Simulation summary

compound  symmetry  case  theory  remark  result
Pd2Al  Pnma, orthorhombic  -  HSE06  -  density of states within about 0.4 eV of the Fermi level 0.299 states/eV per atom
(100)-oriented CoPt8 surface  I4/mmm, tetragonal  12.4 Å thick film  vdW-DF2  -  density of states within about 0.2 eV of the Fermi level 1.508 states/eV per atom; spin polarisation near the Fermi level -23.03 %; largest spin moment on one atom 1.961 μB
MgCd5Te6  P2, monoclinic  -  evGW0@r2SCAN  -  calculated widest gap near the Fermi level 1.790 eV; calculated gap between filled and empty levels 1.790 eV
CoNiGe  Pmc21  (110) surface, 10.0 Å film  PBEsol  -  density of states within about 0.2 eV of the Fermi level 0.921 states/eV per atom; spin polarisation near the Fermi level -25.52 %; largest spin moment on one atom 1.310 μB
La8SiGe5  I-4  -  r2SCAN  -  lattice constant a 9.391 Å; lattice constant c 9.382 Å
Sr4SSe3  P2/c, monoclinic  antimony on the selenium site (site 3 of 3), substituted fraction x = 1/12  GAM  -  net spin moment of the cell 1 μB; largest spin moment on one atom 0.265 μB
Zr4RhCo  I422  Hf substituting for Zr, 1 in 16  PBEsol  -  substitution energy -0.01 eV
SnSiGe2  P3m1, trigonal  bismuth on the tin site (site 1 of 4), substituted fraction x = 1/12  r2SCAN  doubtful  net spin moment of the cell 0.424 μB; largest spin moment on one atom 0.050 μB
(11-20)-oriented Ca3SeC3 surface  P-6m2, hexagonal  6.1 Å thick film  PBEsol  -  surface energy 0.97 J/m2
La6P3As2Bi  P-1, triclinic  neutral arsenic vacancy, relative to the pure elements, supercell of 36 atoms  SevenNet-l3i5+D3(BJ) (machine-learned potential)  -  formation energy 3.01 eV
Ag4In  I4/m, tetragonal  lithium on the silver site, 3.12% Li doping  HSE06  doubtful  density of states within about 0.4 eV of the Fermi level 0.228 states/eV per atom
PbCd3Se3Te  Pmm2, orthorhombic  neutral cadmium vacancy (next to 2 Se and 2 Te), relative to the pure elements, supercell of 32 atoms  PET-OMat-S (machine-learned potential)  -  formation energy 2.27 eV
SrAuBi  F-43m, cubic  neutral bismuth on the gold site, relative to the pure elements, supercell of 24 atoms  HSE06  doubtful: it includes the strain energy of another functional's geometry  formation energy 2.30 eV
AuSnSb  R3, rhombohedral  -  r2SCAN  -  formation energy 0.00 eV/atom
(001)-oriented BaAsF surface  Cmcm, orthorhombic  8.7 Å thick film  PBEsol  -  surface energy 0.46 J/m2
Cs2SrSn2S4  C2/m, monoclinic  thallium on the tin site, substituted fraction x = 1/6  LDA  doubtful: it includes the strain energy of another functional's geometry  substitution energy 0.61 eV